Calculated properties

Ru(0001)-(2×2) with 0.25 ML of O in hcp sites, Nb atom (bonded to 5 Cl, and to O of the surface) of intact adsorbed NbCl5, coverage 0.99 per nm²; r2SCAN on r2SCAN+rVV10 geometries; Bader charge of Nb (ground state) 2.19 e; Bader charge of Nb (with the core hole, counting its charge) 1.77 e; adsorbate's gain of Bader electrons with the core hole (which overstates the charge transfer) 1.20
ZrC (space group Fm-3m), Nb migration by the vacancy mechanism, on Zr's site, paired with a vacancy of Zr; DFT (r2SCAN); Bader charge of Nb (at the transition state) 1.15 e; magnetic moment of Nb (at the transition state) 0.34 μB; relaxation volume (at the transition state) 3.9 Å³; shortest Nb-C distance (at the transition state) 2.05 Å